First-principles data

Sn4Se2STe (space group Cmmm) was studied in LDA, where its atomic volume equals 26 Å3/atom.